Simulation summary

PET-OMat-S (machine-learned potential) predicts that CoPt3Ni2Al5Cd [#12] (closely spaced impurity pair) (remark: not the ground state) has a pairwise interaction energy ΔE_int (positive = repulsive) of -0.158 eV.
HSEsol gives Ga2AlP3 [#9] a calculated band gap E_g of 2.20 eV.
PBE0 predicts that Au_V in LuVO4 [#15] (substitution level 1/4) has a calculated widest band gap in the vicinity of the Fermi level of 3.364 eV and a calculated energy of the lowest unoccupied state relative to the highest occupied state of 3.364 eV. When undoped LuVO4 (I41/amd) is measured, the band gap is 3.8 eV (single crystal).
SG4 gives PbSn3Te2Se2 [#65] a shear modulus (VRH average) of 29.25 GPa, a modulus of elasticity (Hill average) of 73.62 GPa, a Poisson's ratio from the Hill-averaged bulk and shear moduli of 0.259, a polycrystalline longitudinal sound velocity of 3.589 km/s, a transverse elastic wave velocity in the polycrystal of 2.048 km/s and an elastic-constant Debye temperature T_D of 220.4 K.
PET-OMat-S (machine-learned potential) gives Ca2NbN3 [#15] a bulk modulus B of 117 GPa.
r²SCAN predicts that a neutral Se vacancy in Li2TlAlSe4 [I-4] (32-atom cell) has an average nearest-neighbor outward relaxation at the defect site of 0.070 Å and a max. displacement of host atoms of 0.868 Å.
HSE predicts that Ba_Sr in Sr2TiRuO6 [#225] (substitution level 1/8) has a spin polarization near E_F of -97.11 %, a total magnetic moment per cell of 8 μB and a largest atomic spin magnetic moment of 1.296 μB.
r²SCAN gives neutral Y_Na in NaYCoWO6 [#4] (40-atom host supercell) a total magnetic moment per cell of 10 μB and a largest atomic spin magnetic moment of 2.469 μB.
optB88-vdW gives Hf substituting for Sc (6-fold site) in Sc8C3NS3 [R-3m] (1 in 16) a D(E) averaged from about 0.4 eV below to about 0.4 eV above E_F of 0.364 states/eV per atom.
HSE predicts that CsRbTeF6 [#143] has a unit cell dimension a of 6.744 Å and a lattice parameter c of 4.510 Å.
r2SCAN+D4 gives Si substituting for P in a sheet of MgPSe3 (12.5% Si) a largest atomic spin magnetic moment of 0.078 μB.
MACE-MPA-0 (machine-learned potential) gives Ta2Pd [#69] a shear modulus (VRH average) of 57.12 GPa, a modulus of elasticity (Hill average) of 155.9 GPa, a Poisson's ratio from the Hill-averaged bulk and shear moduli of 0.365, a polycrystalline longitudinal sound velocity of 4.211 km/s, a transverse elastic wave velocity in the polycrystal of 1.943 km/s and an elastic-constant Debye temperature T_D of 252.8 K.
SG4 predicts that Ca2AuCu3Ge4 [#115] has a D(E) averaged from about 0.4 eV below to about 0.4 eV above E_F of 0.382 states/eV per atom.
DD-RSH-CAM gives a neutral F interstitial in K2Li3Br5 [C2/m] (30-atom cell) a calculated widest band gap in the vicinity of the Fermi level of 3.945 eV, a calculated energy of the lowest unoccupied state relative to the highest occupied state of 3.603 eV, a total magnetic moment per cell of 1 μB and a largest atomic spin magnetic moment of 0.378 μB.
r²SCAN gives N substituting for O in FrYO2 [P63/mmc] (1 in 16) a substitution energy E_sub of 5.46 eV.
LDA predicts that the (001) MnP-type NiGe surface (slab thickness = 11.5 Å) has a work function φ of 4.42 eV.
r²SCAN gives NbB3 [#15] a D(E) averaged from about 0.4 eV below to about 0.4 eV above E_F of 0.234 states/eV per atom.
r²SCAN predicts that Cs4OBr2 [I4/mmm] has a volume per atom of 43.5 Å³ per atom.
r2SCAN+rVV10 gives Sc5ZrRh6 [#65] an E_f of -1.04 eV atom⁻¹.
LDA predicts that Nb_Si in FeSi2 [#123] (substitution level 1/16) (remark: doubtful: it includes the strain energy of another functional's geometry) has a substitution energy E_sub of 1.46 eV.
GGA-PBEsol gives the (010) TiSiO4 surface [#14] (slab thickness = 8.8 Å) an electron affinity of 5.50 eV.
HSE predicts that Rh9Co2Zn [#123] has a largest atomic spin magnetic moment of 2.441 μB.
LDA predicts that the (100) surface of rutile GeO2 [P42/mnm] (8.9 Å film) has an electron affinity of 6.46 eV.
r²SCAN gives Mo_V in BaHfV2O8 [#164] (substitution level 1/6) a substitution energy E_sub of 2.84 eV.
GGA-PBEsol gives monazite-type SrSeO4 an E_f of -1.77 eV atom⁻¹. When it is measured, the formation enthalpy is -1143 kJ/mol (298 K).
LDA predicts that neutral Sn_i in Sr2SnI6 [#166] (relative to the pure elements, supercell of 36 atoms) (remark: doubtful: it includes the strain energy of another functional's geometry) has a defect formation energy of 2.46 eV.
PBEsol+D3 gives Na2TeI6 [#148] a C33 of 26.36 GPa, a C44 of 11.24 GPa, a maximum zone-centre vibrational frequency of the computational cell of 175.6 cm^-1 and a Poisson's ratio from the Hill-averaged bulk and shear moduli of 0.289.
r²SCAN predicts that the (010) Ta5Pd surface [#65] (slab thickness = 20.2 Å) has a work function φ of 4.68 eV.
HSE predicts that Sr_Rb in elpasolite Rb2NaCrF6 (substitution level 1/6) has a calculated widest band gap in the vicinity of the Fermi level of 3.331 eV, a calculated energy of the lowest unoccupied state relative to the highest occupied state of 0.000 eV, a total magnetic moment per cell of 10 μB and a largest atomic spin magnetic moment of 2.987 μB.
HSE predicts that the (010) surface of YSc2PtGa3Ge2 [Amm2] (17.8 Å film) has a work function φ of 3.37 eV.
r2SCAN+D3(BJ) predicts that a 2D sheet of SbNbSe4 [#12] (number of layers: 2) has a mean nearest-neighbour distance of 2.588 Å, a vertical distance between the top and bottom atoms of 9.370 Å and an average interlayer spacing of 6.184 Å.
GGA-PBEsol predicts that Au7Cu2 [P-62m] (remark: doubtful) has a D(E) averaged from about 0.4 eV below to about 0.4 eV above E_F of 0.327 states/eV per atom.